Simulation summary

At the r2SCAN+rVV10 level, Ni(NH3)2Br2 [Imm2] shows a ΔHf of -0.54 eV per atom.
At the r2SCAN+rVV10 level, O1-NiO2 [P-3m1] shows a modulus of elasticity in shear of 54 GPa and a modulus of elasticity in tension of 135 GPa.
According to r²SCAN, LiCrGe2O6 [C2/c] has a magnetization M of 0.00 μ_B/atom.
According to r2SCAN+rVV10, GeF2 [P3121] has a density of 3.95 g/cm^3, an energy relative to the most stable decomposition products of 22 meV per atom and a cohesive energy (E_coh) of 4.15 eV per atom. Experimentally, GeF2 (P212121) has a cohesive energy of 4.19 eV per atom (heats of formation). Experimentally, GeF2 (orthorhombic, P212121) has a density of 3.64 g/cm³ (298 K).
According to PBE, Ti15Ga2Sn3 [Cm] has a magnetization M of 0.00 μ_B/atom.
At the G0W0@r2SCAN (with r2SCAN's spin-orbit coupling added) level, chalcopyrite LiInTe2 [I-42d] shows a calculated G0W0+SOC direct–fundamental gap difference of 0.00 eV.
According to HSE06, Ag3SbTe3 [R-3] has a calculated min. direct gap of 1.14 eV.
At the r²SCAN level, Li3PaO4 [P2/c] shows a cell volume per atom of 11.2 Å³/atom.